Simulation summary

antifluorite lithium telluride by r2SCAN+rVV10 → computed min. direct gap 3.793 eV
L21-AlNi2Ti by RPBE → mean density of states in a window of roughly ±0.2 eV centred on EF 0.887 states/eV per atom, average band velocity magnitude at EF 2.965 10⁵ m/s